Simulation summary

crystal & space group & functional & constant-volume specific heat capacity at 298 K [kJ/(kg K)] \\
\hline
alpha-CoV2O6 & C2/m & r2SCAN+U & 0.635 \\
NiMn$_4$O$_8$ & C2/m, No. 12 & r2SCAN+U & 0.574 \\
α-Mg$_2$C$_3$ & - & r²SCAN & 0.981 \\
NdZnPO & R-3m & r²SCAN & 0.343 \\
AgHgAsS3 & Cc & r²SCAN & 0.290 \\
Ca$_6$VN$_5$ & P6$_3$/mcm, No. 193 & r²SCAN & 0.686 \\
Na$_2$SO$_4$ & Cmcm, No. 63 & r²SCAN & 0.866 \\
SrMn(SeO4)2 & R-3 & r2SCAN+U & 0.522 \\